Computed values

PBEsol run on bare molybdenum (110) substrate, band of the symmetric Mo-F stretch of F bonded to three Mo (one mode per cell) at the reacting site before the step WF5* → WF4* + F* (earlier: WF6 dissociates at its bond to F), slab model with a cell area of 1.1 nm² finished: mean bond distance of the stretching bonds = 2.173 Å
G0W0@ωB97X-D3(BJ)//ωB97X-D3(BJ) run on gaseous Rh(CO)3, name: tricarbonylrhodium (remark: not checked against measurements) finished: EB of occupied level 1 (numbered from the HOMO, degenerate levels grouped) = 7.7 eV, EB of occupied level 2 (numbered from the HOMO, degenerate levels grouped) = 8.2 eV, EB of occupied level 3 (numbered from the HOMO, degenerate levels grouped) = 8.5 eV, EB of occupied level 4 (numbered from the HOMO, degenerate levels grouped) = 9.1 eV, EB of occupied level 5 (numbered from the HOMO, degenerate levels grouped) = 9.4 eV, EB of occupied level 6 (numbered from the HOMO, degenerate levels grouped) = 9.6 eV
LAK on r2SCAN geometries run on am-In₂O₃, O atom (bonded to 4 In at 2.14 to 2.38 Å), undefected host, quenched structure no. 6 (remark: such values missed their lab check; a learned potential made the glass; the sign means little, as η is near 1) finished: electric quadrupole coupling constant C_Q of the O-17 nucleus = 2.83 MHz
r2SCAN run on InGaZnO4 (R3m) with I on 2.78% of the O sites (1.4×10²¹ cm⁻³), crystal with Ga and Zn in separate layers, periodic array of neutral dopants, site beside 1 Ga and 3 Zn, at the undoped r2SCAN lattice, no spin-orbit coupling (remark: not checked against measurements) finished: cell volume times rms matrix element of the dopant potential between conduction states separated by 0.73 Å⁻¹ and lying 1.51 eV from the band edge = 34 eV Å³
RPBE at r2SCAN's lattice run on diamond cubic Si, nearest-neighbor B_Si–Mnᵢ pair, charge 0, Cs but nearly C3v symmetry, local vibrational mode: the highest of 3 finished: harmonic wavenumber for a supercell of 64 lattice sites with single-k-point sampling = 651 cm-1
HSE06 run on orthorhombic Sb₂Se₃, point defect Pt_Sb, 4c Wyckoff site, 6 Se neighbors at an average of 2.95 Å, chemical potentials referenced to the elemental phases (Δμi = 0) (remark: a hybrid suits this metal reservoir poorly; not checked against measurements) finished: defect formation energy E^f for a mid-gap Fermi level = 0.12 eV, energetically most favorable charge state, Fermi level halfway between VBM and CBM = -1 e, defect formation energy at the valence band maximum (q = +3) = -0.50 eV, defect formation energy at the valence band maximum (q = -1) = 0.84 eV, defect formation energy at the valence band maximum (q = -3) = 3.42 eV
r2SCAN run on am-InGaZnO₄, O atom (bonded to 2 Ga and 2 Zn; 2.43 Å from the defect) at an O vacancy holding one H (charge -1; as H on metal; the missing O was bonded to 2 Ga and 1 Zn; nearest metals Ga at 1.4 Å, Zn at 1.9 Å, Ga at 2.3 Å, Ga at 3.0 Å and Zn at 3.4 Å) (remark: not checked against measurements; a learned potential made the glass; it may ionize in a larger cell; metals trap two of the electrons, and in HSE06 such forms are almost never as stable as charge +1; without the cell's charged background, about 0.2 eV higher per unit of positive charge; with the core hole its sign may differ) finished: initial-state O 1s core-level shift (CLS) from the mean O binding energy in the defect-free film = 0.42 eV, initial-state oxygen 1s core-electron binding energy minus that of the same atom without the defect = -0.28 eV
HSE06 run on silicon interstitial close to the SiO₂/Si₃N₄ interface, in a-Si₃N₄, 2.3 Å from interface 1, nearest neighbours 2 N (q = +2) and 1 N + 3 Si (q = -2) (remark: one site in one model; includes a wider rearrangement of the stack; the defect moves or rebonds away from this site; not converged with the cell's size; this method missed its lab check) finished: effective U for charge state -1 = 0.01 eV
rev-vdW-DF2 run on Nb(CH₃)₃Cl₂* on Si-terminated NbSi₂(101̄2) precovered by CH₃* at 6.5 nm⁻², periodic surface cell of 1.53 square nanometres (remark: this method missed its lab check on clean surfaces; the surface itself rearranges; may include a further rebuilding of the surface) finished: adsorption energy E_ads (negative = bound) = -0.54 eV
rev-vdW-DF2 run on reaction Mo((CH3)3CN)2(N(CH3)2)2(g) + Si2H6(g) → MoSi2(s) + 2 (CH3)3CNH2(g) + 2 CH3NCH2(g) + 2 H2(g) (remark: this method missed its lab check, putting depositions too far uphill) finished: electronic energy of reaction = -1.03 eV, reaction free energy at 200 °C with each gas at 1 bar = -3.52 eV, reaction free energy at 300 °C with each gas at 1 bar = -4.02 eV, reaction free energy at 400 °C with each gas at 1 bar = -4.53 eV
HSE06 run on monoclinic HfO₂, nearest-neighbor F_O–Nb_Hf pair, most stable geometry for each charge state (remark: the supercell may bias an open shell's anisotropy; not checked against measurements) finished: dE_f/dε for biaxial strain in the (001) plane, tension positive, q = 0 = -11 meV/%, dE_f/dε (uniaxial stress ∥ [100], tensile ε > 0, q = 0) = -22 meV/%
HISS run on O vacancy next to 2 substitutional N on 2 neighboring O sites, near the interface of amorphous Al₂O₃ on amorphous SiO₂, 1.2 Å into the a-Al₂O₃ from interface 1 (remark: one site in one model; the glass itself may hold the carrier; includes a wider rearrangement of the stack; the same calculation in HSE06 missed its lab check) finished: (+2/+1) charge transition level above the VBM of amorphous Al₂O₃ = 0.62 eV
r2SCAN run on an extra Ir atom in amorphous InGaZnO4, charge +3, mean over cells' lowest sites (remark: a learned potential made the glass; charge or spin leaves the guest in some cells) finished: net Bader charge of Ir = 1.51 e, net magnetic moment (spin) = 0.7 Bohr magnetons
RPBE run on Mo replacing W at the (114)[11̄0] STGB in C11b WSi₂, solute concentration at the boundary of 1 atom/0.82 nm² (remark: not checked against measurements) finished: segregation energy at the most stable site, relative to a substitutional site in bulk WSi₂ (negative = favorable segregation) = -0.04 eV
r2SCAN run on V-doped β-Ga₂O₃ (C2/m, 1.67% of Ga sites substituted, 6.3×10²⁰ cm⁻³), charge-neutral periodic doping, site bonded to 6 oxygen atoms, cell fixed to the undoped r2SCAN lattice, no spin-orbit interaction (remark: not checked against measurements) finished: cell volume times rms matrix element of the dopant potential between conduction states separated by 0.56 Å⁻¹ and lying 0.92 eV from the band edge = 38 eV Å³
r2SCAN + transition-state theory run on oxygen vacancy in amorphous In–Zn–O (In:Zn = 1:3), N = 153 atoms, sample 1 (remark: a learned potential made the glass; not checked against measurements; corrected for the glass's own relaxation) finished: activation energy of the defect diffusion coefficient, charge +2, 100–400 °C = 1.37 eV, common logarithm of the pre-exponential diffusion constant D₀ in cm² s⁻¹, charge state +2, 100 to 400 °C = -1.7
r2SCAN run on BP (F-43m) at 6.25% Ge occupancy of the P site (2.7×10²¹ Ge atoms per cm³), periodically repeated neutral impurity with -43m point symmetry, at the pure host's r2SCAN lattice constants (remark: not checked against measurements) finished: average Ge nearest-neighbor distance = 2.055 Å, off-centre displacement of germanium = 0.00 Å, mean bond distance between the atom to be replaced and its first neighbours in the perfect host crystal = 1.964 Å
LDA run on bilayer of α-In2Se3-type Ga2Te3 (fourfold side down) sliding from AbBcA BaAcB to AbBcA CbBaC stacking, atomic planes listed from the bottom, A/B/C for anions and a/b/c for cations (remark: not checked against measurements; a layer's own planes slip at some shifts, so it may keep its form only by symmetry) finished: a (constrained to the monolayer lattice constant aML) = 4.038 Å
r2SCAN ΔSCF on r2SCAN+rVV10 geometries run on clean m-ZrO₂(1̄11), Cl atom (in Cl5W; bonded to W; Cl-W 2.31 Å) of reacted WCl6 (split into Cl5W (on O and Zr) and Cl (on Zr)), adsorbate coverage of 0.75 per nm² (remark: not checked against measurements; other products may be lower) finished: initial-state term of ΔEB(Cl 2p3/2) relative to Cl attached to W in WCl₆ gas = -0.45 eV
r2SCAN on HSE06 geometries run on cubic Y2O3 in Ia-3, Co on Y's site, charge +2, spin 3, on the Y site with 6 O at a mean 2.28 Å, about C1 symmetry, nucleus: Co with 4 O at 1.83 to 1.85 Å, part of the defect and with the most spin (remark: not checked against measurements; a lower, rearranged state exists; the sign means little, as η is near 1) finished: ⁵⁹Co nuclear quadrupole coupling constant = 31.3 MHz
ωB97M-V//r2SCAN+rVV10 run on CdF₂(111) surface, reaction Cd* + 2 F* + 2 Ga(NMe2)3(g) → Cd vacancy + Cd(NMe2)2(g) + 2 GaF(NMe2)2(g) at a top Cd atom (originally bonded to 7 F), in-plane supercell area: 1.50 nm2 (remark: r2SCAN+rVV10 missed its lab check on which materials etch) finished: overall reaction energy per atom removed = 4.69 eV
r2SCAN ΔSCF on r2SCAN+rVV10 geometries run on (0001) face of ruthenium with 25% of its hcp hollows filled by oxygen in a 2×2 superstructure, Si atom (in a molecule with no bond to the surface; bonded to O and 3 C) of intact adsorbed SiMe3(OEt), adsorbate coverage of 0.99 per nm² (remark: not checked against measurements) finished: initial-state part of the Si 2p3/2 shift (relative to Si bonded to O and 3 C in gaseous SiMe3(OEt), after adding the adsorbate-free surface's work function) = 1.44 eV
optB88-vdW//rev-vdW-DF2 run on the reaction AlHCl* → AlCl* + H* on Al-terminated Ni2Al3(10-11) (remark: this method puts whole depositions too far uphill) finished: reaction energy for separately adsorbed reactants and products = -0.23 eV
LAK on r2SCAN geometries run on In-Zn-O in the amorphous phase (In:Zn at. ratio 1:5), O atom (bonded to 1 In and 2 Zn; to 1 In and 3 Zn without the defect; 3.32 Å from the defect) at interstitial H (charge -1; as a hydroxyl; nearest metals Zn at 2.0 Å, Zn at 2.3 Å, Zn at 2.5 Å, Zn at 2.5 Å and Zn at 2.8 Å) (remark: such values missed their lab check; a learned potential made the glass; it may ionize in a larger cell; metals trap two of the electrons, and in HSE06 such forms are almost never as stable as charge +1) finished: electric quadrupole coupling constant C_Q of the O-17 nucleus = 3.67 MHz